Simulation summary

GaAlNi8La2 (space group No. 187) | GGA-PBEsol | electronic DOS in a window of about ±0.4 eV centered on the Fermi energy: 0.680 states/eV per atom | modulus of rigidity (Hill average): 61.21 GPa | E_VRH: 160.4 GPa | C11: 206.1 GPa | C12: 103.9 GPa | C13: 94.40 GPa